[r²SCAN] amorphous 1:4:1 indium-gallium-zinc oxide, Ga atom (with a share of the trapped electrons; neighbours O at 1.90, 1.93 and 1.96 Å; nearest metal Ga at 2.42 Å; 1.24 Å from the defect) at an O vacancy (charge 0; the missing O was bonded to 3 Ga; nearest metals Ga at 1.2 Å, Ga at 1.7 Å, Ga at 3.0 Å, Zn at 3.1 Å and Ga at 3.5 Å) (remark: not checked against measurements; a learned potential made the glass; with the core hole its sign may differ): initial-state Ga 1s binding-energy shift (relative to its element's mean in the defect-free film) = 0.07 eV, initial-state Ga 1s binding-energy shift (relative to the same atom without the defect) = 0.10 eV
[r²SCAN] amorphous Ga-Zn oxide (Ga:Zn = 2:1), Ga atom (bonded to 4 O; 3.99 Å from the defect) at an O vacancy holding two H (charge 0; as two H on metals; the missing O was bonded to 2 Ga and 2 Zn; nearest metals Zn at 1.7 Å, Ga at 2.0 Å, Ga at 2.2 Å, Zn at 2.4 Å and Zn at 3.5 Å) (remark: not checked against measurements; a learned potential made the glass; with the core hole its sign may differ): initial-state Ga 1s binding-energy shift (relative to its element's mean in the defect-free film) = 0.22 eV, initial-state Ga 1s binding-energy shift (relative to the same atom without the defect) = -0.06 eV
[r²SCAN] amorphous In-Ga-Zn oxide (In:Ga:Zn = 2:3:1), Ga atom (bonded to 4 O; 2.57 Å from the defect) at an O vacancy holding two H (charge +2; as one H on metal and a hydroxyl; the missing O was bonded to 2 In and 1 Ga; nearest metals Ga at 1.8 Å, In at 2.1 Å, In at 2.5 Å, Ga at 2.9 Å and Zn at 3.1 Å) (remark: not checked against measurements; a learned potential made the glass; without the cell's charged background, about 0.2 eV higher per unit of positive charge; with the core hole its sign may differ): initial-state Ga 1s binding-energy shift (relative to its element's mean in the defect-free film) = -0.20 eV, initial-state Ga 1s binding-energy shift (relative to the same atom without the defect) = 0.05 eV
[r²SCAN] amorphous 1:2:1 indium-gallium-zinc oxide, Ga atom (neighbours O at 1.78, 1.85, 1.86 and 2.10 Å; nearest metal Zn at 2.91 Å; 2.61 Å from the defect) at an O vacancy (charge +2; the missing O was bonded to 1 In, 1 Ga and 1 Zn; nearest metals In at 2.1 Å, Zn at 2.3 Å, Ga at 2.6 Å, Ga at 3.7 Å and Ga at 3.9 Å) (remark: not checked against measurements; a learned potential made the glass; without the cell's charged background, about 0.2 eV higher per unit of positive charge; with the core hole its sign may differ): initial-state Ga 1s binding-energy shift (relative to its element's mean in the defect-free film) = 0.54 eV, initial-state Ga 1s binding-energy shift (relative to the same atom without the defect) = 0.66 eV
[r²SCAN] Ga2O3 with an amorphous structure, Ga atom (bonded to 5 O; to 6 O without the defect; 3.26 Å from the defect) at interstitial H (charge -1; as a hydroxyl; nearest metals Ga at 2.5 Å, Ga at 2.5 Å, Ga at 2.7 Å, Ga at 2.9 Å and Ga at 3.1 Å) (remark: not checked against measurements; a learned potential made the glass; metals trap two of the electrons; without the cell's charged background, about 0.2 eV higher per unit of positive charge; with the core hole its sign may differ): initial-state Ga 1s binding-energy shift (relative to its element's mean in the defect-free film) = 0.20 eV, initial-state Ga 1s binding-energy shift (relative to the same atom without the defect) = 0.38 eV
[r²SCAN] amorphous In-Ga oxide (In:Ga = 1:2), Ga atom (bonded to 4 O; 3.53 Å from the defect) at interstitial H (charge +1; as a hydroxyl; nearest metals Ga at 2.3 Å, Ga at 2.4 Å, In at 2.8 Å, Ga at 3.0 Å and Ga at 3.0 Å) (remark: not checked against measurements; a learned potential made the glass; without the cell's charged background, about 0.2 eV higher per unit of positive charge; with the core hole its sign may differ): initial-state Ga 1s binding-energy shift (relative to its element's mean in the defect-free film) = -0.18 eV, initial-state Ga 1s binding-energy shift (relative to the same atom without the defect) = 0.10 eV
[r²SCAN] amorphous Ga-Zn mixed oxide with a molar Ga-to-Zn ratio of 1:1, Ga atom (bonded to 4 O; 3.00 Å from the defect) (the lower in shift of 2 such) at interstitial H (charge -1; as a hydroxyl; nearest metals Zn at 2.2 Å, Zn at 2.4 Å, Ga at 2.5 Å, Ga at 3.0 Å and Ga at 3.0 Å) (remark: not checked against measurements; a learned potential made the glass; metals trap two of the electrons; includes a lasting rearrangement of the glass; without the cell's charged background, about 0.2 eV higher per unit of positive charge; with the core hole its sign may differ): initial-state Ga 1s binding-energy shift (relative to its element's mean in the defect-free film) = 0.09 eV, initial-state Ga 1s binding-energy shift (relative to the same atom without the defect) = 0.19 eV
[r²SCAN] amorphous Ga-Zn mixed oxide with a molar Ga-to-Zn ratio of 5:1, Ga atom (bonded to 5 O; 3.35 Å from the defect) at an O vacancy holding one H (charge -1; as H on metal; the missing O was bonded to 3 Ga; nearest metals Ga at 1.8 Å, Ga at 1.8 Å, Ga at 2.5 Å, Ga at 3.4 Å and Ga at 3.7 Å) (remark: not checked against measurements; a learned potential made the glass; metals trap two of the electrons; without the cell's charged background, about 0.2 eV higher per unit of positive charge; with the core hole its sign may differ): initial-state Ga 1s binding-energy shift (relative to its element's mean in the defect-free film) = -0.53 eV, initial-state Ga 1s binding-energy shift (relative to the same atom without the defect) = -0.55 eV
[r²SCAN] amorphous In-Ga-Zn oxide (In:Ga:Zn = 1:1:4), Ga atom (bonded to 4 O; 3.30 Å from the defect) at interstitial H (charge +1; as a hydroxyl; nearest metals Zn at 2.4 Å, Zn at 2.4 Å, Zn at 2.4 Å, Zn at 2.6 Å and In at 2.7 Å) (remark: not checked against measurements; a learned potential made the glass; includes a lasting rearrangement of the glass; without the cell's charged background, about 0.2 eV higher per unit of positive charge; with the core hole its sign may differ): initial-state Ga 1s binding-energy shift (relative to its element's mean in the defect-free film) = -0.34 eV, initial-state Ga 1s binding-energy shift (relative to the same atom without the defect) = 0.06 eV
[r²SCAN] amorphous In-Ga mixed oxide with a molar In-to-Ga ratio of 1:5, Ga atom (bonded to 4 O; 2.23 Å from the defect) at an O vacancy with two H 4.2 and 7.2 Å away (charge +2; as one H on metal and a hydroxyl; the missing O was bonded to 3 Ga; the metals nearest to the vacant site are Ga at 1.9 Å, Ga at 2.2 Å, Ga at 2.3 Å, Ga at 3.0 Å and Ga at 3.0 Å) (remark: not checked against measurements; a learned potential made the glass; without the cell's charged background, about 0.2 eV higher per unit of positive charge; with the core hole its sign may differ): initial-state Ga 1s binding-energy shift (relative to its element's mean in the defect-free film) = 0.38 eV, initial-state Ga 1s binding-energy shift (relative to the same atom without the defect) = 0.00 eV
[r²SCAN] amorphous 2:1:2 indium-gallium-zinc oxide, Ga atom (bonded to 4 O; 3.57 Å from the defect) (the lower in shift of 2 such) at an O vacancy (charge 0; the missing O was bonded to 2 In and 1 Zn; nearest metals In at 1.7 Å, In at 1.9 Å, Zn at 2.0 Å, Zn at 2.9 Å and Ga at 3.6 Å) (remark: not checked against measurements; a learned potential made the glass; with the core hole its sign may differ): initial-state Ga 1s binding-energy shift (relative to its element's mean in the defect-free film) = 0.21 eV, initial-state Ga 1s binding-energy shift (relative to the same atom without the defect) = 0.04 eV
[r²SCAN] amorphous In-Ga-Zn oxide (In:Ga:Zn = 3:2:1), Ga atom (bonded to 4 O; to 5 O without the defect; 3.60 Å from the defect) at an O vacancy (charge +2; the missing O was bonded to 1 In and 2 Ga; nearest metals In at 1.9 Å, Ga at 2.2 Å, Ga at 2.7 Å, Ga at 3.4 Å and Ga at 3.5 Å) (remark: not checked against measurements; a learned potential made the glass; includes a lasting rearrangement of the glass; without the cell's charged background, about 0.2 eV higher per unit of positive charge; with the core hole its sign may differ): initial-state Ga 1s binding-energy shift (relative to its element's mean in the defect-free film) = 0.32 eV, initial-state Ga 1s binding-energy shift (relative to the same atom without the defect) = 0.22 eV
[r²SCAN] amorphous In-Ga mixed oxide with a molar In-to-Ga ratio of 2:1, Ga atom (with a share of the trapped electrons; neighbours O at 1.90, 1.96, 2.02 and 2.07 Å; nearest metal In at 2.71 Å; 4.5 Å from the defect) at interstitial H (charge -1; as a hydroxyl; nearest metals Ga at 2.3 Å, Ga at 2.4 Å, In at 2.6 Å, In at 2.8 Å and Ga at 3.0 Å) (remark: not checked against measurements; a learned potential made the glass; it may ionize in a larger cell; metals trap two of the electrons, and in HSE06 such forms are almost never as stable as charge +1; includes a lasting rearrangement of the glass; without the cell's charged background, about 0.2 eV higher per unit of positive charge; with the core hole its sign may differ): initial-state Ga 1s binding-energy shift (relative to its element's mean in the defect-free film) = 0.10 eV, initial-state Ga 1s binding-energy shift (relative to the same atom without the defect) = 0.31 eV
[r²SCAN] non-crystalline InGaZnO4 formed by cooling at 3 kelvin per picosecond, Ga atom (bonded to 4 O; 3.11 Å from the defect) at interstitial H (charge -1; as H on metal; nearest metals In at 1.8 Å, Zn at 2.5 Å, Ga at 2.9 Å, In at 3.1 Å and Ga at 3.1 Å) (remark: not checked against measurements; a learned potential made the glass; usually not the lowest form at this charge; includes a lasting rearrangement of the glass; without the cell's charged background, about 0.2 eV higher per unit of positive charge; with the core hole its sign may differ): initial-state Ga 1s binding-energy shift (relative to its element's mean in the defect-free film) = -0.34 eV, initial-state Ga 1s binding-energy shift (relative to the same atom without the defect) = -0.24 eV
[r²SCAN] amorphous 1:1:2 indium-gallium-zinc oxide, Ga atom (bonded to 4 O; to 5 O without the defect; 2.48 Å from the defect) at an O vacancy (charge 0; the missing O was bonded to 1 In, 1 Ga and 2 Zn; nearest metals Zn at 1.8 Å, In at 1.9 Å, Zn at 1.9 Å, Ga at 2.5 Å and Zn at 3.4 Å) (remark: not checked against measurements; a learned potential made the glass; with the core hole its sign may differ): initial-state Ga 1s binding-energy shift (relative to its element's mean in the defect-free film) = 0.52 eV, initial-state Ga 1s binding-energy shift (relative to the same atom without the defect) = 0.10 eV
[r²SCAN] amorphous In-Ga mixed oxide with a molar In-to-Ga ratio of 3:1, Ga atom (bonded to 4 O; 2.95 Å from the defect) at an O vacancy (charge +2; the missing O was bonded to 3 In; nearest metals In at 2.4 Å, In at 2.6 Å, In at 2.8 Å, In at 2.8 Å and Ga at 2.9 Å) (remark: not checked against measurements; a learned potential made the glass; without the cell's charged background, about 0.2 eV higher per unit of positive charge; with the core hole its sign may differ): initial-state Ga 1s binding-energy shift (relative to its element's mean in the defect-free film) = 0.04 eV, initial-state Ga 1s binding-energy shift (relative to the same atom without the defect) = -0.01 eV